Calculated properties

ligand-exchange pathway from Ti(CH3)Cl3 + AlI3 to TiCl3I + Al(CH3)I2 in the gas phase by PBE0-D3(BJ) on a saddle from the learned potential OrbMol-v2 (remark: not checked against measurements; DFT didn't confirm this saddle) → transition-state electronic energy relative to the separated reactants (singlet path) 6.3 kJ/mol
the gas-phase oxidative addition Cu(hfac) + HCl → CuH(hfac)Cl, hfac: hexafluoroacetylacetonate by r²SCAN-D4 on a saddle from the learned potential OrbMol-v2 (remark: not checked against measurements; DFT didn't confirm this saddle) → transition-state electronic energy relative to the separated reactants (triplet path) 163.4 kJ/mol